HSE06 hybrid DFT predicts that Si self-diffusion along the Σ9 (114)[1-10] symmetric tilt grain boundary in diamond-cubic Si (charge 0) (remark: not checked against measurements) has a Si vacancy migration energy along [1-10] of 1.45 eV, a Si vacancy migration energy along [22-1] of 1.95 eV, a self-interstitial migration barrier along [1-10] (Si) of 0.42 eV and a self-interstitial migration barrier along [22-1] (Si) of 1.08 eV.